At the transition-state theory on r2SCAN+rVV10 level, the reaction [C5H7O2]* + Hf(MeCp)2Me2 → Me* + [C5H7O2]Hf(MeCp)2Me* (Hf(MeCp)2Me2 = dimethylbis(methylcyclopentadienyl)hafnium) at a full inhibitor layer of acetylacetone (enol) (bound by Hacac + OH* → C5H7O2* + H2O; 3.3 per nm²) on non-crystalline HfO2 with 6.7 surface OH groups per square nanometer (lateral cell area 1.19 nm², under 10 Pa of gas) (remark: not checked against measurements; from a constrained structure, not a true saddle; one patch of a glass that a learned potential made; the final products' energy is unknown; with estimated vibrations) shows a log10 of the net rate per site in s⁻¹ at 150 °C, ignoring competing reactions of -30.5, a log10 of the net rate per site in s⁻¹ at 250 °C, ignoring competing reactions of -25.3 and a log10 of the net rate per site in s⁻¹ at 350 °C, ignoring competing reactions of -21.7.
According to transition-state theory on r2SCAN+rVV10, the reaction [C6H6N]* + WOCl4 → Cl* + [C6H6N]WOCl3 at a full inhibitor layer of aniline (bound by aniline → C6H6N* + ½ H2; 4.5 per nm²) on bare TiN(100) (1.78 nm² cell, gas at 10 Pa) (remark: not checked against measurements; from a constrained structure, not a true saddle; in the adsorbed product the ligand only bridges to the surface; other bonds change too; the adsorbed precursor is ionized, so this holds only at about one per cell; the top may be a constrained point on the way into the layer; with estimated vibrations) has a log10 of the net rate per site in s⁻¹ at 250 °C, ignoring competing reactions of -8.0, a log10 of the net rate per site in s⁻¹ at 400 °C, ignoring competing reactions of -6.6 and a log10 of the net rate per site in s⁻¹ at 550 °C, ignoring competing reactions of -5.7.
At the transition-state theory on r2SCAN+rVV10 level, the reaction Co(CO)2* + H2 → CoH(CO)2* + H* (with that H on an atom that held the fragment) on methylated amorphous SiO2 (a model of SiOCH), with 2.8 Si-CH3 and 1.4 OH per nm², carrying the product of O-H* + CoCp(CO)2 → O-Co(CO)2* + CpH (lateral cell area 1.45 nm², under 10 Pa of gas) (remark: not checked against measurements; a structure isn't fully relaxed; one patch of a glass that a learned potential made; the product can fall back, so it assumes a further step that takes 1 s; the slab may have a lower form; with estimated vibrations) shows a log10 of the net rate per site in s⁻¹ at 150 °C, ignoring competing reactions of -9.2, a log10 of the net rate per site in s⁻¹ at 250 °C, ignoring competing reactions of -9.5, a log10 of the net rate per site in s⁻¹ at 350 °C, ignoring competing reactions of -9.8 and a log10 of the net rate per site in s⁻¹ at 450 °C, ignoring competing reactions of -10.0.
At the transition-state theory on optB88-vdW//r2SCAN+rVV10 level, the reaction C6H5S* + H2O → PhSH + OH* at a full inhibitor layer of benzenethiol (bound by PhSH → C6H5S* + ½ H2; 1.9 per nm²) on clean Ru(0001) (lateral cell area 1.57 nm², under 10 Pa of gas) (remark: r2SCAN+rVV10 missed its lab check on layers' densities and losses; the loss may only thin the layer) shows a log10 of the net rate per site in s⁻¹ at 150 °C, ignoring competing reactions of -29.7, a log10 of the net rate per site in s⁻¹ at 250 °C, ignoring competing reactions of -22.6, a log10 of the net rate per site in s⁻¹ at 350 °C, ignoring competing reactions of -17.7 and a log10 of the net rate per site in s⁻¹ at 450 °C, ignoring competing reactions of -14.2.
At the transition-state theory on rev-vdW-DF2//r2SCAN+rVV10 level, the reaction RuO4 → RuO3* + O* at a full inhibitor layer of octylphosphonic acid (bound by OctPO3H2 → PC8H18O3* + ½ H2; 5.4 per nm²) on bare Cu(111) (1.48 nm² cell, gas at 10 Pa) (remark: not checked against measurements; a higher saddle may lie on the way; the inhibitors move aside, over an unknown barrier; the product can fall back, so it assumes a further step that takes 1 s; with estimated vibrations) shows a log10 of the net rate per site in s⁻¹ at 150 °C, ignoring competing reactions of -26.7, a log10 of the net rate per site in s⁻¹ at 250 °C, ignoring competing reactions of -23.9 and a log10 of the net rate per site in s⁻¹ at 350 °C, ignoring competing reactions of -22.0.
According to transition-state theory on optB88-vdW//r2SCAN+rVV10, the reaction Ru(EtCp)2 → C14H17Ru* + H* (by C-H scission; Ru(EtCp)2 = bis(ethylcyclopentadienyl)ruthenium) at a full inhibitor layer of butanethiol (bound by BuSH → C4H9S* + ½ H2; 6.1 per nm²) on clean W(110) (lateral cell area 1.48 nm², under 10 Pa of gas) (remark: not checked against measurements; from a constrained structure, not a true saddle; the final products' energy is unknown; with estimated vibrations) has a log10 of the net rate per site in s⁻¹ at 150 °C, ignoring competing reactions of -65.2, a log10 of the net rate per site in s⁻¹ at 250 °C, ignoring competing reactions of -53.1 and a log10 of the net rate per site in s⁻¹ at 350 °C, ignoring competing reactions of -44.8.